We ran r2SCAN+rVV10 on an individual Co atom on an uncovered TaC(100) substrate (adsorbed without reacting with the surface) (remark: this method missed its lab check) and found that its binding energy against the free atom (positive if bound) is 2.98 eV.
When an adsorbed Ag monomer on clean α-Al₂O₃(0001) (adsorbed without reacting with the surface) is calculated with PBEsol (remark: the same calculation in r2SCAN+rVV10 missed its lab check), the binding energy against the free atom (positive if bound) is 0.67 eV.
When an adsorbed W monomer on the p(2×2) buckled-dimer phase of clean Ge(100) (surface reactions not excluded) is calculated with HSE06+D3(BJ)//r2SCAN+rVV10 (remark: the same calculation in r2SCAN+rVV10 missed its lab check; it reacts with the surface, and a lower structure may well be missing), the binding energy against the free atom (positive if bound) is 5.20 eV.
When a single W adatom on chlorinated monoclinic HfO2(-111), with 2.3 terminal Cl and 6.9 bridging Cl per nm² (including any reaction with the surface) is calculated with rev-vdW-DF2 (remark: the same calculation in r2SCAN+rVV10 missed its lab check; may include a change of the surface itself; it reacts with the surface, and a lower structure may well be missing), the binding energy against the free atom (positive if bound) is 4.16 eV.
We ran HSE06+D3(BJ)//r2SCAN+rVV10 on a single cobalt adatom supported on monolayer SnS₂ in the 1T phase (surface reactions not excluded) (remark: the same calculation in r2SCAN+rVV10 missed its lab check; it reacts with the surface, and a lower structure may well be missing) and found that its binding energy against the free atom (positive if bound) is 3.00 eV.
We ran r2SCAN+rVV10 on a single Cu adatom on clean tetragonal W₂N(001) (β-Mo₂N structure) (adsorbed without reacting with the surface) (remark: this method missed its lab check; the program warned about an electronic state; the slab's magnetism may be an artefact; the surface is metastable, as it has a lower form) and found that its binding energy against the free atom (positive if bound) is 3.90 eV.
When a single ruthenium adatom supported on monolayer HfS₂ in the 1T phase (adsorbed without reacting with the surface) is calculated with rev-vdW-DF2 (remark: the same calculation in r2SCAN+rVV10 missed its lab check), the binding energy against the free atom (positive if bound) is 4.91 eV.
When a single Ir adatom on Al(111) (including any reaction with the surface) is calculated with PBEsol (remark: the same calculation in r2SCAN+rVV10 missed its lab check; it reacts with the surface, and a lower structure may well be missing), the binding energy against the free atom (positive if bound) is 7.56 eV.
We ran RPBE on a single Ag adatom on Ru(0001), with a full layer of H in fcc hollows (unreacted with the surface) (remark: the same calculation in r2SCAN+rVV10 missed its lab check) and found that its binding energy against the free atom (positive if bound) is 1.11 eV.
We ran rev-vdW-DF2 on a single Co adatom on Si(110), with one H on each top Si atom (including any reaction with the surface) (remark: the same calculation in r2SCAN+rVV10 missed its lab check; it reacts with the surface, and a lower structure may well be missing) and found that its binding energy against the free atom (positive if bound) is 3.20 eV.
When an isolated Cu adatom on clean Ta-terminated θ-TaN(0001) (adsorbed without reacting with the surface) is calculated with RPBE (remark: the same calculation in r2SCAN+rVV10 missed its lab check), the binding energy against the free atom (positive if bound) is 3.30 eV.
When a single Cu adatom on 4H-SiC(0001), with one H on each top Si atom (adsorbed without reacting with the surface) is calculated with r2SCAN+rVV10 (remark: this method missed its lab check), the binding energy against the free atom (positive if bound) is 0.74 eV.
When a single Mn adatom on monolayer h-BN (adsorbed without reacting with the surface) is calculated with rev-vdW-DF2 (remark: the same calculation in r2SCAN+rVV10 missed its lab check), the binding energy against the free atom (positive if bound) is 0.16 eV.
When a single Co adatom on Ta(110) (unreacted with the surface) is calculated with RPBE (remark: the same calculation in r2SCAN+rVV10 missed its lab check), the binding energy against the free atom (positive if bound) is 4.37 eV.
When an individual Ni atom on an uncovered MgO(100) substrate (adsorbed without reacting with the surface) is calculated with HSE06+D3(BJ)//r2SCAN+rVV10 (remark: the same calculation in r2SCAN+rVV10 missed its lab check; the program warned about an electronic state), the binding energy against the free atom (positive if bound) is 1.32 eV.
When a single Pd adatom on bare β-Mo2N(001) (unreacted with the surface) is calculated with PBEsol (remark: the same calculation in r2SCAN+rVV10 missed its lab check), the binding energy against the free atom (positive if bound) is 4.47 eV.
We ran RPBE on a single Au adatom on bare TiC(100) (unreacted with the surface) (remark: the same calculation in r2SCAN+rVV10 missed its lab check) and found that its binding energy against the free atom (positive if bound) is 1.53 eV.
When a single Mn adatom on 1L-MoS₂ (adsorbed without reacting with the surface) is calculated with rev-vdW-DF2 (remark: the same calculation in r2SCAN+rVV10 missed its lab check), the binding energy against the free atom (positive if bound) is 0.98 eV.
We ran PBEsol on a single Ir adatom on α-cristobalite SiO2(101) with 4.9 Si-H per nm² (surface reactions not excluded) (remark: the same calculation in r2SCAN+rVV10 missed its lab check; may include a change of the surface itself; it reacts with the surface, and a lower structure may well be missing) and found that its binding energy against the free atom (positive if bound) is 4.14 eV.
When a single Pt adatom on Ag(111) (unreacted with the surface) is calculated with PBEsol (remark: the same calculation in r2SCAN+rVV10 missed its lab check; the program warned about an electronic state), the binding energy against the free atom (positive if bound) is 4.24 eV.
When a homoepitaxial Rh adatom on Rh(111) (adsorbed without reacting with the surface) is calculated with r2SCAN+rVV10 (remark: this method missed its lab check; the slab's magnetism may be an artefact), the binding energy against the free atom (positive if bound) is 4.17 eV.
When an adsorbed Pt monomer on TiN(111) precovered with one monolayer of F in the positions of the next N atoms (surface reactions not excluded) is calculated with PBEsol (remark: the same calculation in r2SCAN+rVV10 missed its lab check; it reacts with the surface, and a lower structure may well be missing; the program warned about an electronic state; an idealized termination), the binding energy against the free atom (positive if bound) is 3.77 eV.
When Co/β-Si₃N₄(0001) (single adatom, clean surface) (adsorbed without reacting with the surface) is calculated with rev-vdW-DF2 (remark: the same calculation in r2SCAN+rVV10 missed its lab check; the surface is metastable, as it has a lower form), the binding energy against the free atom (positive if bound) is 4.53 eV.
When a single Ni adatom on bare WC(0001), ending in W (unreacted with the surface) is calculated with r2SCAN+rVV10 (remark: this method missed its lab check), the binding energy against the free atom (positive if bound) is 4.55 eV.